## Sc single atom on a free-standing 1H-MoSe$_2$ monolayer with a single O-for-Se substitution in the top Se layer
rev-vdW-DF2 on r²SCAN+rVV10 geometries results
remark: not checked against measurements
through-plane migration barrier across the sheet from the deepest site: 2.76 eV

## one N atom on a suspended h-BN monolayer with a V_B whose 3 rim atoms are O-substituted
r²SCAN+rVV10 results
remark: r2SCAN+rVV10 missed the one such barrier measured; the highest hop lies on one face, not in the crossing; the atom probably desorbs more easily than it passes; the top is a crossing of two spin states, not a saddle; changing places with one of the sheet's atoms may be far easier; a lower state that displaces an atom of the sheet isn't counted
activation energy for passage through the sheet from the lowest-energy site: 1.30 eV